First-principles data

Formula & Space group & Case & Theory & Remark & Result \\
\hline
titanium diboride (TiB$_{2}$) & #191 & AlB$_{2}$-type, uniaxial tension along [10$\bar{1}$0], other stress components relaxed & DFT-r2SCAN & - & E$_{strain}$ at tensile strain ε = 1% 1.7 meV/atom; E$_{strain}$ at tensile strain ε = 2.5% 10.4 meV/atom; E$_{strain}$ at tensile strain ε = 5% 39.3 meV/atom; E$_{strain}$ at tensile strain ε = 7.5% 83.8 meV/atom; E$_{strain}$ at tensile strain ε = 10% 140.4 meV/atom; E$_{strain}$ at tensile strain ε = 12.5% 205.2 meV/atom \\
rutile titanium dioxide & #136 & Mo replacing Ti, charge 0, spin 1, about C2h symmetry, nucleus: Ti with 6 O at 1.89 to 2.00 Å, 2.97 Å from the atom with the most spin, mean of 2 alike & PBEsol on HSE06 geometries & not checked against measurements & ⁴⁷Ti quadrupolar coupling constant 16.2 MHz \\
N-doped amorphous Ga-Zn-O (one N_O, Ga:Zn = 1:2) & - & in place of an O atom that had two Ga neighbors at 1.86 and 1.88 Å and one Zn neighbor at 1.96 Å & DD-PBE0 & a learned potential made the glass; not checked against measurements, and a related check on crystals missed; one site in one model & (+1/−1) CTL below the CBM 1.94 eV; (+1/−1) CTL above the VBM 2.04 eV \\
silicon nitride wet-etch step in which water, aided by H$_{3}$PO$_{4}$, cleaves the Si-N bond of the model cluster Si(OH)$_{3}$-NHSi(NH$_{2}$)$_{3}$ in aqueous solution & - & associative pathway, 3 additional explicit waters, etchant concentration 1 mol/L & B3LYP-D4/C-PCM & this method missed its lab check; ωB97M-V's Si-N barriers are far below those from measured etch rates & increase in Gibbs energy at 25 °C across the pair of points setting the barrier in ωB97M-V 82.9 kJ mol⁻¹ \\
the gas-phase oxidative addition RhH(PF3)3 + H2O → RhH2(OH)(PF3)3 & - & - & PW6B95-D3(BJ)//ωB97X-D3(BJ) & the same calculation in ωB97M-V missed its lab check on activation energies & Δ‡H at 298 K (singlet PES, referenced to separated reactants) 141.7 kJ mol⁻¹ \\
Ge–Ge oxidation by H$_{2}$SO$_{5}$(aq) in the GeH(GeH$_{3}$)$_{2}$-GeH$_{3}$ cluster model of Ge & - & 3 extra explicit H2O, preassociated etchant at 1 mol/L, concerted oxidation & LC-ωPBE-D3(BJ)/SMD//B3LYP-D4 & this method missed its lab check; the change with temperature is unreliable; B3LYP-D4 and ωB97M-V disagree, so the saddle may be misplaced; ωB97M-V's barriers for Ge and SiGe are far above those from measured etch rates & log10(k$_{Eyring}$/s⁻¹) per bond at 80 °C with 1 mol/L pre-associated etchant -13.0; log10(k$_{Eyring}$/s⁻¹) per bond at 130 °C with 1 mol/L pre-associated etchant -10.8 \\
monoclinic zirconia & #14 & defect pair of Al replacing Zr and Ga replacing Zr, charge 0, atom: Al with 6 O at 1.85 to 2.16 Å, part of the defect & HSE06 ΔSCF on r²SCAN geometries & such values missed their lab check, which had only other elements & Al 2p BE shift referenced to the aluminum-on-zirconium defect with charge -1 -0.34 eV \\
otherwise H-terminated AlN(0001) & - & reaction OH* + H* → H2O(g) (recombinative desorption) at two neighbouring top atoms (Al-OH and Al-H), H on 3 of every 4 surface atoms, 1.00 nm² slab cell & r²SCAN+rVV10 & - & transition-state Bader charge of the reacting H atom 0.06 e; transition-state Bader charge of the reacting O atom -1.33 e \\
adsorbed (CH3)3Ga on a bare TiC(100) surface & - & adsorbed as the whole molecule, 0.82 per square nanometre & r²SCAN+rVV10 & at best metastable, as a reacted form is lower in r2SCAN+rVV10 & energy cost of deforming the surface to its adsorbed geometry 0.11 eV; distortion energy of the adsorbate, E$_{dist}$,ads 0.78 eV; interaction energy of adsorbate and substrate frozen in their adsorbed geometries -2.43 eV; non-local van der Waals contribution to the adsorption energy -0.51 eV \\
amorphous phase of WO$_{3}$ & - & reaction W-O + HBr → W-Br + H-O of one molecule with one W-O bond, initial state with the molecule next to one representative site: d(W–O) = 1.91 Å, ∠W–O–W = 108°, attacked W neighbors 5 O, leaving O neighbors 2 W & r²SCAN+rVV10 & a learned potential made the glass; its cells are open ones, with large voids & Bader atomic charge Q of the attacked tungsten centre 2.98 e; Bader charge on the leaving O atom -1.05 e; Bader charge of the bromine from the molecule -0.30 e; partial charge (Bader) on the transferred H 0.32 e \\
amorphous SiO$_{2}$ surface at a coverage of 4.1 F atoms per nm² & - & N atom (in C8H24MoN4; bonded to 2 C and Mo, and to Si of the surface) of reacted Mo(NMe2)4 (inserted into a surface Si-O bond), coverage 0.69 × 10¹⁴ cm⁻² & HSE06 ΔSCF on r²SCAN+rVV10 geometries & not checked against measurements; one small patch, and a learned potential made the glass; the surface is metastable, as it has a lower form; other products may be lower & core-level N 1s binding-energy shift relative to N bonded to 2 C and Mo in gaseous Mo(NMe2)4 2.05 eV \\
isolated Rh adatom at the A-type step (square microfacet) of Au(111) & - & - & DFT-PBEsol & the adatom is metastable, as it's lower once it enters or rearranges the surface & energy at the lower step edge relative to the terrace -1.209 eV \\
supported Sb_3 cluster on SiC(0001) (4H polytype, one terminal H on every top Si site) & - & unreacted with the surface & DFT-PBEsol & the same calculation in r2SCAN+rVV10 missed its lab check & energy of the heaped or upright form relative to the flat-lying form 0.01 eV \\
amorphous In-Zn oxide (In:Zn = 5:1) & - & H that isn't a hydroxyl's at interstitial H (charge 0; with a neutral H atom or a hole on O) & HSE06 on r²SCAN geometries & a learned potential made the glass; such forms are almost never the stable ones; most sites ionize in HSE06 & isotropic part of the hydrogen-1 hyperfine tensor averaged over 4 sites 894 MHz; lowest ¹H Fermi contact hyperfine coupling among 4 sites 703 MHz; maximum isotropic ¹H hyperfine coupling constant over 4 sites 1155 MHz; 1σ dispersion in the isotropic part of the ¹H hyperfine tensor over 4 sites 194 MHz \\
amorphous In-Ga-Zn oxide (In:Ga:Zn = 4:2:3) & - & Zn atom (bonded to 5 O; 3.12 Å from the defect) at interstitial H (charge -1; as H on metal; nearest metals Zn at 1.6 Å, In at 2.0 Å, Zn at 2.7 Å, Zn at 2.8 Å and Zn at 3.1 Å) & DFT-r2SCAN & not checked against measurements; a learned potential made the glass; usually not the lowest form at this charge; includes a lasting rearrangement of the glass; without the cell's charged background, about 0.2 eV higher per unit of positive charge; with the core hole its sign may differ & initial-state Zn 1s core-level binding energy shift relative to the Zn average in the defect-free film -0.95 eV; Zn 1s binding energy shift in the initial-state approximation, relative to the same atom without the defect -0.22 eV \\
hydroxylated monoclinic HfO$_{2}$($\bar{1}$11) with 2.3 singly coordinated (terminal) OH, 2.3 bridging OH and 2.3 H$_{2}$O per nm² & - & reaction O-H* + SiH(NMe2)3 → O-SiH(NMe2)2* + HNMe2 (first ligand exchange), A = 1.31 nm² per surface cell & r²SCAN+rVV10 & - & ZPE shift of the forward reaction barrier, from the adsorbed state 0.10 eV; zero-point correction to E$_{TS}$, with the separated reactants as the zero of energy 0.09 eV; ZPE shift of the initial-state adsorption energy (before reaction) -0.01 eV; zero-point energy correction to the reaction energy from the separated reactants to the separated products -0.01 eV \\
non-crystalline Ga-Zn oxide of metal composition Ga:Zn = 5:1 & - & O atom (bonded to 3 Ga; 3.08 Å from the defect) at interstitial H (charge -1; as H on metal; nearest metals Ga at 1.6 Å, Ga at 2.1 Å, Ga at 2.5 Å, Ga at 3.0 Å and Ga at 3.7 Å) & HSE06 on r²SCAN geometries & such values missed their lab check; a learned potential made the glass; usually not the lowest form at this charge; includes a lasting rearrangement of the glass & ¹⁷O quadrupolar coupling constant C_Q 6.10 MHz \\
zinc-blende ZnS(110) with 1 ML of H$_{2}$S (one per surface Zn), one-third dissociated into SH and H & - & band of the bend of SH bonded to Hf and Zn (the 3rd highest in wavenumber of 4 such; one mode per cell) at the reacting site after the step S-H* + HfCl4 → S-HfCl3* + HCl, in-plane cell area of 1.2 nm² & rev-vdW-DF2 & the product may have lower forms & harmonic normal-mode frequency 416 cm^-1 \\
O-doped 2H-WSe$_{2}$ (P63/mmc) with 2.08% of Se sites substituted (6.7×10²⁰ cm⁻³) & - & periodically doped bulk layered solid, neutral dopants, cell held at the pristine r2SCAN+rVV10 size and shape, no spin-orbit interaction & r²SCAN on r²SCAN+rVV10 geometries & not checked against measurements & rms electron–defect scattering matrix element of the dopant multiplied by supercell volume Ω, for q = 0.64 Å⁻¹ at 0.01 eV from the conduction band edge 25 eV Å³ \\
tetragonal (P42/nmc) HfO$_{2}$ co-doped with 12.5 at.% Y and 6.25 at.% W (cation basis) & - & fully relaxed, single Hf$_{26}$Y$_{4}$W$_{2}$O$_{64}$ SQS & r²SCAN+rVV10 & the tetragonal cell is distorted, and is tetragonal only on average & mean q$_{B}$(Y) 2.26 e; mean q$_{B}$(Hf) 2.74 e; mean q$_{B}$(W) 3.13 e; mean q$_{B}$(O) -1.35 e \\
Ti at the coincidence interface of Mo(110) with Ti(0001) & - & most stable site, solute coverage 1 per 1.05 nm², surface-cell ratio 15:14, rotation angle 0.4°, Ti strain 1.4% and -0.6% & DFT-r2SCAN & an idealized interface, with no sites tried inside the Ti; the partner has distorted; a lower, rearranged form isn't counted & distance from the Ti solute to the nearest Mo atom 2.71 Å; Bader charge of the Ti solute 1.19 e; Hirshfeld magnetic moment of the Ti solute 0.00 Bohr magnetons; Voronoi volume of the Ti solute 15.7 Å³ \\
C dangling bond (backed by three Si, a C adatom over a second-layer C) with added OH near the interface of SiO2 on the polar faces of 4H-SiC & - & 0.4 Å into a-SiO$_{2}$ from interface 1, SiO$_{2}$/4H-SiC(0001) (Si face) & HISS & one site in one model; a metastable level in HSE06; a lower structure may be missing; the defect moves or rebonds away from this site; its depth differs with its charge; the same calculation in HSE06 missed its lab check & defect level (+2/+1) above E$_{V}$ of 4H-SiC 1.27 eV; defect level (+1/0) above E$_{V}$ of 4H-SiC 0.92 eV \\
ligand-exchange reaction Al(C$_{2}$H$_{5}$)$_{2}$(CH$_{3}$) + Al(CH$_{3}$)$_{3}$ → Al(C$_{2}$H$_{5}$)(CH$_{3}$)$_{2}$ + Al(C$_{2}$H$_{5}$)(CH$_{3}$)$_{2}$ in the gas phase & - & - & ωB97M-V//ωB97X-D3(BJ) & not checked against measurements; no saddle was found, and the real rate may be far lower & log10 of an upper bound on the fraction of collisions that lead to reaction at 100 °C in the high-pressure limit -0.1; log10 of an upper bound on the fraction of collisions that lead to reaction at 200 °C in the high-pressure limit -0.1; log10 of an upper bound on the fraction of collisions that lead to reaction at 300 °C in the high-pressure limit -0.1; log10 of an upper bound on the fraction of collisions that lead to reaction at 400 °C in the high-pressure limit -0.1 \\
adsorbate-free W(110) & - & reaction Et* + H* → C2H6 (ligand's removal by adsorbed hydrogen; following C2H6 → Et* + H*), A = 1.13 nm² per surface cell & r²SCAN+rVV10 & - & ZPE correction to E$_{a}$ 0.00 eV; ZPE correction to the reaction energy, with separated products as the final state 0.16 eV \\
elementary step SiH$_{3}$N(CH$_{3}$)$_{2}$* → N(CH$_{3}$)$_{2}$* + SiH$_{3}$* over the Si termination of NbSi$_{2}$(10$\bar{1}$2) covered by an additional 13.7 Si atoms per nm² & - & in-plane cell area 1.53 nm² & optB88-vdW//rev-vdW-DF2 & the same calculation in rev-vdW-DF2 missed its lab check on clean surfaces' barriers; the layer has a lower arrangement that the search missed; the surface itself rearranges & energy of the activated complex relative to the reactant in the gas phase -0.47 eV \\
nitrogen vacancy (V_N) in the vicinity of the Si$_{3}$N$_{4}$/GaN(1$\bar{1}$00) interface & - & layer: amorphous Si$_{3}$N$_{4}$, distance from interface 2: 3.5 Å, bonded atoms: 3 Si & TASK & one site in one model; the defect moves or rebonds away from this site; the same calculation in HSE06 missed its lab check & (+1/-1) charge transition level above the VBM of GaN 2.79 eV \\
amorphous InGaZnO$_{4}$ quenched at 270 K/ps & - & O atom (neighbours Ga at 1.85 Å (which has 4 O), Ga at 1.90 Å (4 O), Ga at 1.98 Å (5 O)), pristine structure from quench run 6, 1 eV line broadening, absolute energy scale set by the measured peak of ZnO & r²SCAN with a full core hole & such values missed their lab check; a learned potential made the glass & oxygen K-edge photoabsorption onset (defined by σ reaching 0.25 Mb) 532.71 eV; spectral centroid E$_{c}$ of the oxygen K-edge absorption in the range 528 to 548 eV 538.67 eV; energy of the 1st of 4 peaks in the oxygen K-edge X-ray absorption spectrum 534.6 eV; photon energy of O K-edge absorption peak 2 of 4 536.5 eV; energy position of peak 3 of 4 in the O K-edge absorption spectrum 539.3 eV; oxygen K-edge absorption peak energy (4th of 4 peaks) 545.9 eV \\
CdTe (F-43m) with As on 1.56% of the Te sites (2.3×10²⁰ cm⁻³) & - & periodic array of neutral dopants, at the undoped r2SCAN+rVV10 lattice, no spin-orbit coupling & TASK on r²SCAN geometries & not checked against measurements & E$_{VBM}$ − E$_{F}$ (pristine host, rigid bands, equal hole concentration) 0.081 eV; DOS at the Fermi level in the rigid-band approximation (undoped host, same hole density) 4.3e+21 per eV per cm³ \\
wurtzite-type GaN with calcium substituted on 16.7% and zirconium on 16.7% of the cation sites & - & (0001) film biaxially strained by -2%, one Ga$_{32}$Ca$_{8}$Zr$_{8}$N$_{48}$ SQS, P reversal in 48 f.u., lowest path found, path unconstrained & DFT (LDA) & not checked against measurements & ferroelectric switching barrier 67.1 meV per formula unit \\
YAG garnet & - & Fe replacing Y & DFT-HSE06 & this method missed its lab check on levels & zero-phonon line for electron capture in charge state 0 3.20 eV; relaxation energy for electron capture in charge state 0 1.10 eV; average vibrational quantum for electron capture by a centre of charge 0 71 meV; S (Huang–Rhys, lower bound) for e⁻ capture at q = 0 15.5; classical barrier for nonradiative electron capture in the 0 charge state 0.99 eV; peak emission energy E$_{em}$ for electron capture at charge 0 (if radiative) 2.09 eV \\
amorphous In-Ga oxide (In:Ga = 1:5) & - & O atom (bonded to 1 In and 2 Ga; 3.11 Å from the defect) at an O vacancy holding one H (charge -1; as H on metal; the missing O was bonded to 1 In and 2 Ga; nearest metals Ga at 1.6 Å, Ga at 2.0 Å, In at 2.2 Å, Ga at 3.3 Å and Ga at 3.3 Å) & DFT-r2SCAN & not checked against measurements; a learned potential made the glass; metals trap two of the electrons, and in HSE06 such forms are almost never as stable as charge +1; without the cell's charged background, about 0.2 eV higher per unit of positive charge; with the core hole its sign may differ & initial-state O 1s core-level binding energy shift relative to the O average in the defect-free film 0.02 eV; O 1s binding energy shift in the initial-state approximation, relative to the same atom without the defect -0.29 eV \\
Ga$_{2}$O$_{3}$ (amorphous) & - & Ga atom (bonded to 4 O; 1.55 Å from the defect) at an O vacancy (charge +2; the missing O was bonded to 3 Ga; nearest metals Ga at 1.6 Å, Ga at 2.0 Å, Ga at 2.1 Å, Ga at 3.6 Å and Ga at 3.6 Å) & DFT-r2SCAN & such values missed their lab check; a learned potential made the glass; includes a lasting rearrangement of the glass & ⁷¹Ga C_Q -18.7 MHz; EFG asymmetry parameter η 0.56 \\